crystal, system, method, remark, result
gaseous HOCH2CH2OH, name: ethylene glycol, PBE0-D3(BJ)//ωB97X-D3(BJ), -, vertical ionization potential 10.27 eV; adiabatic ionization energy 9.36 eV
gaseous CuBr2, name: copper dibromide, ωB97M-V//ωB97X-D3(BJ), -, vertical ionization potential 10.05 eV
gaseous SnMe(vinyl), name: methyl(vinyl)tin, r²SCAN-D4//ωB97X-D3(BJ), not checked against measurements, vertical ionization potential 7.89 eV; adiabatic ionization energy 7.57 eV; vertical electron affinity 0.91 eV; adiabatic electron affinity 1.06 eV; anion vertical detachment energy 1.08 eV
gaseous NbBr2, name: niobium dibromide, r²SCAN-D4//ωB97X-D3(BJ), not checked against measurements, vertical ionization potential 8.31 eV; adiabatic ionization energy 7.82 eV; vertical electron affinity 1.43 eV
gaseous Al(SiH3)Cl, name: chloro(silyl)aluminium, PBE0-D3(BJ)//ωB97X-D3(BJ), not checked against measurements, vertical ionization potential 7.71 eV; adiabatic ionization energy 6.89 eV; vertical electron affinity 1.30 eV; adiabatic electron affinity 1.78 eV; anion vertical detachment energy 2.12 eV
gaseous GaCl2(OtBu), name: (tert-butoxo)dichlorogallium, r²SCAN-D4//ωB97X-D3(BJ), not checked against measurements, vertical ionization potential 9.89 eV; adiabatic ionization energy 9.22 eV; vertical electron affinity 0.20 eV; adiabatic electron affinity 1.58 eV; anion vertical detachment energy 3.04 eV
gaseous Al(NH3), name: amminealuminium, B2GP-PLYP-D3(BJ)//ωB97X-D3(BJ), not checked against measurements; a structure keeps a stray imaginary mode, vertical ionization potential 4.85 eV; adiabatic ionization energy 4.88 eV; adiabatic electron affinity (anion is a weakly bound complex of fragments) 0.01 eV
gaseous IrCp(C2H4)(CO), name: carbonyl(cyclopentadienyl)(ethylene)iridium, B2GP-PLYP-D3(BJ)//ωB97X-D3(BJ), not checked against measurements, vertical ionization potential 7.61 eV; adiabatic ionization energy 7.32 eV
gaseous Si(NMe2)2(OiPr), name: bis(dimethylamido)(isopropoxo)silicon, ωB97M-V//ωB97X-D3(BJ), not checked against measurements, vertical ionization potential 6.60 eV; adiabatic ionization energy 5.05 eV; vertical electron affinity 0.37 eV; adiabatic electron affinity 1.28 eV; anion vertical detachment energy 1.91 eV
gaseous Sn(NH2)3, name: triamidotin, B2GP-PLYP-D3(BJ)//ωB97X-D3(BJ), not checked against measurements, vertical ionization potential 7.38 eV; vertical electron affinity 1.39 eV; adiabatic electron affinity 2.00 eV; anion vertical detachment energy 2.37 eV
gaseous H2CN, name: methaniminyl radical, B2GP-PLYP-D3(BJ)//ωB97X-D3(BJ), not checked against measurements, vertical ionization potential 10.65 eV; IE_ad (rearranged cation structure) 7.33 eV; vertical electron affinity 0.33 eV; anion vertical detachment energy 0.55 eV
gaseous GeH3Et, name: ethylgermane, r²SCAN-D4//ωB97X-D3(BJ), not checked against measurements, vertical ionization potential 10.25 eV; adiabatic ionization energy 9.20 eV
gaseous SnCl2(NH2), name: amidodichlorotin, PBE0-D3(BJ)//ωB97X-D3(BJ), not checked against measurements, vertical ionization potential 8.84 eV; adiabatic ionization energy 8.04 eV; vertical electron affinity 2.48 eV; adiabatic electron affinity 3.28 eV; anion vertical detachment energy 3.95 eV
gaseous GeClI2, name: chlorodiiodogermyl radical, ωB97M-V//ωB97X-D3(BJ), not checked against measurements, vertical ionization potential 8.66 eV; adiabatic ionization energy 7.88 eV; adiabatic electron affinity 3.83 eV
gaseous AsCl, name: arsenic monochloride, ωB97M-V//ωB97X-D3(BJ), not checked against measurements, vertical ionization potential 9.00 eV; adiabatic ionization energy 8.87 eV; vertical electron affinity 1.16 eV; adiabatic electron affinity 1.31 eV; anion vertical detachment energy 1.42 eV
gaseous SnMeEt, name: ethyl(methyl)tin, B2GP-PLYP-D3(BJ)//ωB97X-D3(BJ), not checked against measurements, vertical ionization potential 7.83 eV; adiabatic ionization energy 7.49 eV; vertical electron affinity 0.65 eV; adiabatic electron affinity 0.75 eV; anion vertical detachment energy 0.78 eV
gaseous CaH2, name: calcium dihydride, r²SCAN-D4//ωB97X-D3(BJ), not checked against measurements, vertical ionization potential 7.56 eV; IE_ad (rearranged cation structure) 5.93 eV; vertical electron affinity 0.36 eV; adiabatic electron affinity 0.75 eV; anion vertical detachment energy 0.82 eV
gaseous GaH2(NH3), name: amminedihydridogallium, PBE0-D3(BJ)//ωB97X-D3(BJ), not checked against measurements, vertical ionization potential 6.61 eV; adiabatic ionization energy 5.61 eV; adiabatic electron affinity (anion is a weakly bound complex of fragments) 0.67 eV; E(neutral) − E(anion) at the optimised anion geometry (weakly bound fragments) 1.68 eV
gaseous SH(OMe), name: hydrido(methoxo)sulfur, ωB97M-V//ωB97X-D3(BJ), not checked against measurements, vertical ionization potential 9.58 eV; adiabatic ionization energy 8.82 eV; adiabatic electron affinity 0.21 eV
gaseous ZrCl(OMe)3, name: chlorotrimethoxozirconium, B2GP-PLYP-D3(BJ)//ωB97X-D3(BJ), not checked against measurements, vertical ionization potential 9.97 eV; adiabatic ionization energy 9.52 eV
gaseous TiEt, name: ethyltitanium, ωB97M-V//ωB97X-D3(BJ), not checked against measurements, vertical ionization potential 6.18 eV; IE_ad (rearranged cation structure) 5.86 eV; vertical electron affinity 0.71 eV; adiabatic electron affinity 0.76 eV; anion vertical detachment energy 0.76 eV
gaseous ZrF4(SMe2), name: (dimethyl sulfide)tetrafluorozirconium, ωB97M-V//ωB97X-D3(BJ), not checked against measurements, vertical ionization potential 10.22 eV; adiabatic ionisation energy (cation relaxes to weakly associated fragments) 8.99 eV; adiabatic electron affinity (anion is a weakly bound complex of fragments) 0.61 eV
gaseous OsF2, name: osmium difluoride, r²SCAN-D4//ωB97X-D3(BJ), not checked against measurements, vertical ionization potential 9.90 eV; adiabatic ionization energy 9.76 eV; vertical electron affinity 2.35 eV; adiabatic electron affinity 2.37 eV; anion vertical detachment energy 2.46 eV
gaseous SnH2(PH3), name: dihydrido(phosphine)tin, CCSD(T)//ωB97X-D3(BJ), not checked against measurements, vertical ionization potential 8.05 eV; adiabatic ionization energy 7.52 eV; adiabatic electron affinity (anion is a weakly bound complex of fragments) 0.72 eV; E(neutral) − E(anion) at the optimised anion geometry (weakly bound fragments) 1.29 eV